transition-state theory on rev-vdW-DF2//r2SCAN+rVV10 gives MoO2Cl2 adsorbed on a full inhibitor layer of aniline (bound by aniline + OH* → C6H6N* + H2O; 2.7 per nm²), less one molecule per cell, on amorphous TiO2 surface bearing 4.1 OH groups per nm² (1.46 nm² supercell) (remark: not checked against measurements; one patch of a glass that a learned potential made; with estimated vibrations) a Arrhenius activation energy of molecular desorption (400 °C) of 1.18 eV, a log10 of the rate constant of molecular desorption in s⁻¹ (250 °C) of 6.5, a log10 of the rate constant of molecular desorption in s⁻¹ (400 °C) of 9.1 and a log10 of the rate constant of molecular desorption in s⁻¹ (550 °C) of 10.7.

transition-state theory on optB88-vdW//r2SCAN+rVV10 predicts that HfI4 adsorbed on a full inhibitor layer of butylphosphonic acid (bound by BuPO3H2 + OH* → PC4H10O3* + H2O; 3.3 per nm²) on amorphous HfO2 surface bearing 6.7 OH groups per nm² (1.19 nm² supercell) (remark: not checked against measurements; one patch of a glass that a learned potential made; with estimated vibrations) has a Arrhenius activation energy of molecular desorption (250 °C) of 0.69 eV, a log10 of the rate constant of molecular desorption in s⁻¹ (150 °C) of 9.5, a log10 of the rate constant of molecular desorption in s⁻¹ (250 °C) of 11.1 and a log10 of the rate constant of molecular desorption in s⁻¹ (350 °C) of 12.2.